## film of cubic NaBr(110) on cubic Y₃Al₅O₁₂(100), fit 3
r2SCAN+rVV10 results
work of separation: 0.869 J/m²
shortest distance across: 2.17 Å
interface dipole: 0.0710 eV

## film of cubic CsCl(110) on monoclinic NiPS₃(001)
r2SCAN+rVV10 results
work of separation: 0.254 J/m²
shortest distance across: 3.71 Å
interface dipole: -0.225 eV

## Ba₂Y₂O₅ on 4H-SiC
dielectric-dependent PBE0 results
remark: a learned potential made the glass
theoretical insulator gap: 4.51 eV

## 2D heterostructure HfSeS/MoS₂
r2SCAN+rVV10 with HSE06 band edges results
remark: this method failed a lab check: barrier for holes
hole barrier from the lower sheet into the upper: -0.115 eV

## SrHfO3/SrZr0.5Hf0.5O3 on SrZr0.5Hf0.5O3(001)
a dielectric-dependent hybrid + spin-orbit coupling results
hole barrier from the first layer into the second: 0.0165 eV
theoretical first layer's gap: 6.44 eV
theoretical second layer's gap: 6.17 eV

## rhombohedral NiBr₂(0001)/GaSe(0001) [P6₃/mmc] heterointerface
r2SCAN+rVV10 with HSE06 band edges results
valence offset (film less substrate): -1.83 eV
conduction offset (film less substrate): -0.339 eV

## D022 TaAl3 in I4/mmm
r2SCAN results
net magnetic moment: 0.00 μB per atom

## R-3m Al4C3(0001) on Fm-3m Mg2Sn(111)
r2SCAN+rVV10 results
work of separation: 0.703 J/m²
shortest distance across: 2.37 Å
interface dipole: -0.484 eV

## AlN/AlₓGa₁₋ₓN (x = 0.75) interface, (0001) orientation, at the in-plane lattice constant of GaN
HSE06 + spin-orbit coupling results
remark: this method failed a lab check: barrier for holes
hole barrier from the first layer into the second: -0.0897 eV

## rhombohedral Ga₂O₃(0001)/cubic InP(111)B heterointerface
r2SCAN+rVV10 with HSE06 band edges results
valence offset (film less substrate): -1.60 eV
conduction offset (film less substrate): 1.65 eV

## monolayer GaSe contacted by In(001)
r2SCAN+rVV10 with HSE06 band edges results
remark: this method failed a lab check: a barrier's change between two contacts, against spectra
electron barrier: 0.695 eV
hole barrier: 2.29 eV

## amorphous ScYO3 on 4H-SiC
r2SCAN with hybrid band edges results
remark: a learned potential made the glass
hole barrier: 2.40 eV

## monoclinic La₂Si₂O₇(001)/orthorhombic CsPbBr₃(010) heterointerface
r2SCAN+rVV10 with HSE06 band edges results
valence offset (film less substrate): -2.10 eV
conduction offset (film less substrate): 3.18 eV

## cubic SrSe(100)/trigonal Ag₂BaS₂(0001) heterointerface
r2SCAN+rVV10 with HSE06 band edges results
valence offset (film less substrate): -0.0738 eV
conduction offset (film less substrate): 0.879 eV

## film of hexagonal NbSe₂(0001) on fcc Rh(110), fit 3
r2SCAN+rVV10 results
work of separation: 2.04 J/m²
shortest distance across: 2.36 Å
contact potential: 1.19 eV

## Be₂RuNi₂Th in Cmmm
r2SCAN results
bulk modulus: 163 GPa

## Y₀.₆Al₀.₄O₁.₀₉N₀.₂₇ on 4H-SiC
r2SCAN with hybrid band edges results
remark: a learned potential made the glass
hole barrier: 1.32 eV

## film of rhombohedral Al₂O₃(011̄2) on orthorhombic KO(111), fit 2
r2SCAN+rVV10 results
work of separation: 0.523 J/m²
shortest distance across: 1.83 Å
interface dipole: 2.31 eV

## orthorhombic Sr₃Sn₂O₇(100) covered by cubic NiAl(110)
r2SCAN+rVV10 with HSE06 band edges results
remark: this method failed a lab check: a barrier's change between two metals on one substrate
electron barrier: 0.164 eV
hole barrier: 3.97 eV

## cubic CaO(100) covered by hexagonal Co(101̄1)
r2SCAN+rVV10 with HSE06 band edges results
remark: this method failed a lab check: a barrier's change between two metals on one substrate
electron barrier: 2.45 eV
hole barrier: 2.86 eV

## Hg₃Ti₃B₄ in P3̄m1
r2SCAN results
volume: 13.2 Å³ per atom

## Zr₃P in Pnma
PBEsol results
shear modulus: 62 GPa
Young's modulus: 160 GPa

## film of cubic Ir(111) on spinel ZnAl₂S₄(110)
r2SCAN+rVV10 results
remark: this method failed a lab check: work of separation
work of separation: 1.60 J/m²

## film of cubic ScF₃(110) on hexagonal WS₂(0001)
r2SCAN+rVV10 results
work of separation: 0.146 J/m²
shortest distance across: 2.92 Å
interface dipole: 0.380 eV

## film of cubic RbH(110) on monoclinic InGa₃N₄(010) [wurtzite (11-20)]
r2SCAN+rVV10 results
work of separation: 1.25 J/m²
shortest distance across: 1.62 Å
interface dipole: -3.12 eV

## Pm-3m YPt3(100) on P63/mmc Ru(10-10)
r2SCAN+rVV10 results
work of separation: 4.48 J/m²
shortest distance across: 2.47 Å
contact potential: 0.505 eV

## Ni₂YSi₂ in P4/nmm
r2SCAN results
shear modulus: 77 GPa
Young's modulus: 196 GPa

## amorphous Al0.6Ta0.4O1.9 on GaN
r2SCAN results
remark: a learned potential made the glass
insulator density: 4.99 g/cm³
insulator's optical permittivity: 3.12

## CdSe/In₀.₁₈₇₅Ga₀.₈₁₂₅As₀.₂₅Sb₀.₇₅ interface, (110) orientation, at the in-plane lattice constant of CdSe
HSE06 + spin-orbit coupling results
remark: this method failed a lab check: barrier for electrons
electron barrier from the first layer into the second: 0.272 eV

## tetragonal Cs₂HgO₂(110)/cubic SiGe(110) heterointerface
r2SCAN+rVV10 with HSE06 band edges results
valence offset (film less substrate): -2.25 eV
conduction offset (film less substrate): 0.145 eV

## film of cubic NaF(100) on tetragonal SrHCl(001)
r2SCAN+rVV10 results
work of separation: 0.200 J/m²
shortest distance across: 2.66 Å
interface dipole: -0.897 eV

## BaHfₓTi₁₋ₓO₃ (x = 0.25)/SrHfO₃ interface, (001) orientation, at the in-plane lattice constant of SrHfO₃
a dielectric-dependent hybrid + spin-orbit coupling results
hole barrier from the first layer into the second: 0.703 eV
theoretical first layer's gap: 3.35 eV
theoretical second layer's gap: 6.44 eV